Computed values

compound & symmetry & system & method & mean radial displacement of the defect's first coordination shell (positive outward) [angstrom] & largest displacement magnitude among host-lattice atoms [angstrom] \\
\hline
cubic CuSc$_{5}$S$_{8}$ & F$\bar{4}$3m & neutral Vac$_\text{Sc}$ (6-fold site), simulation box of 28 atoms & r2SCAN meta-GGA & 0.082 & 0.171 \\